Computed values

Co2CaP2 [#139] was studied in PBEsol+DMFT, where its theoretical bandgap equals 0.0 eV.
VFe6Ni7 [P4/mmm] was studied in GGA-PBEsol, where its theoretical bandgap equals 0.0 eV.
SnTl2F6 [#225] was studied in r²SCAN, where its theoretical bandgap equals 4.9 eV.
Within WC, SrP6 [#221] is found to have a theoretical bandgap of 0.0 eV.
Within r2SCAN+D3(BJ), tetragonal CHN [I4mm] (at 4 GPa) is found to have a theoretical bandgap of 6.2 eV.
VYS4 [#88] was studied in r2SCANh, where its theoretical bandgap equals 1.3 eV.
Within DD-RSH-CAM, PbHgMg4Se4Te2 [#8] is found to have a theoretical bandgap of 2.0 eV.
PtS [#186] was studied in HSE, where its theoretical bandgap equals 0.0 eV. When PtS (tetragonal, B17, P42/mmc) is measured, the optical gap is 0.8 eV (polycrystal).
Within rVV10, C5FeSe5 [#15] is found to have a theoretical bandgap of 1.4 eV.
Within M06-SX, Hg3Cd3SSe5 [#156] is found to have a theoretical bandgap of 0.7 eV.
TiZrSe2H2Br2 [#160] (ε_biax = -2.25% in the (0001) plane, all other strains zero) was studied in HSE06+D3, where its theoretical bandgap equals 2.0 eV.
ZnSr2PAs [#36] (at a pressure of 4 GPa) was studied in HSE12, where its theoretical bandgap equals 1.6 eV.
FeV2 [#164] (in the unit cell of V2Ru) was studied in SOGGA11, where its theoretical bandgap equals 0.0 eV.
Within LAK, Sn3CuAgAu7 [#44] is found to have a theoretical bandgap of 0.0 eV.
Within HSE, In5N4P [#160] (+2% [11-20] uniaxial strain) is found to have a theoretical bandgap of 0.0 eV.
Within r²SCAN, NbHfSrNaO6 [#216] ((001) biaxial strain, ε = +3%) is found to have a theoretical bandgap of 2.8 eV.